Task: estimate the MS1 result for Au2F5OP (No. 44) (constrained to the Ag2POF5 lattice).
Answer: calculated electronic band gap 0.91 eV

Task: estimate the HSE12 result for Al4N2PSb (No. 6) (+1% uniaxial strain parallel to [001]).
Answer: calculated electronic band gap 0.00 eV

Q: What does HSEsol give for Fe2In3 (No. 164)?
A: The calculated electronic band gap is 0.00 eV.

Q: What does B1WC give for CdGeRb2Se4 (No. 121)?
A: The calculated electronic band gap is 2.86 eV.

Task: estimate the DFT (PBEsol) result for LaO8Si2Ta (No. 82).
Answer: calculated electronic band gap 3.15 eV

Q: What does rev-vdW-DF2 give for BiNa3S4 (No. 121)?
A: The calculated electronic band gap is 1.05 eV.

Task: estimate the PBEsol+SOC result for magnesiocoulsonite (MgO4V2) (+1.6% [001] uniaxial strain, lateral dimensions fixed) (remark: not the ground state).
Answer: calculated electronic band gap 0.00 eV

Q: What does HSE03 give for zinc-blende SiGe (F-43m) (+4.5% shear strain between [001] and [110])?
A: The calculated electronic band gap is 0.68 eV.
Measurements on Si0.5Ge0.5 (alloy, amorphous) find an optical gap of 1.43 eV (film, hydrogenated a-Si,Ge:H, about 50 at.% Ge, magnetron sputtered, Tauc plot).

Task: estimate the HSEsol result for Mo2NbTa3W6 (No. 71).
Answer: calculated electronic band gap 0.00 eV

Task: estimate the DFT (PBEsol) result for CoInIrLu (No. 216).
Answer: calculated electronic band gap 0.00 eV

Task: estimate the HISS+SOC result for Au2GeTe4Zn (No. 82) (constrained to the Ag2ZnGeTe4 lattice) (remark: doubtful: so small a gap may close between the k-points).
Answer: calculated electronic band gap 0.02 eV

Task: estimate the hybrid DFT (HSE06) result for rock-salt BaO (Fm-3m) (+1% biaxial strain in the (001) plane, other dimensions held).
Answer: calculated electronic band gap 3.28 eV
Experimentally, unstrained BaO (rocksalt, Fm-3m) has a band gap of 4.0 eV.

Task: estimate the DD-r2SCANH result for SnMgSe2 (P63mc).
Answer: calculated electronic band gap 1.76 eV

Q: What does HSE12 give for Ba2V3O9 (P21) (+1% biaxial strain in the (001) plane)?
A: The calculated electronic band gap is 3.72 eV.

Task: estimate the hybrid DFT (HSE06) result for HfVCN (P-6m2).
Answer: calculated electronic band gap 0.00 eV

Q: What does M06-SX give for Y3GaAl2N6 (P3m1)?
A: The calculated electronic band gap is 3.14 eV.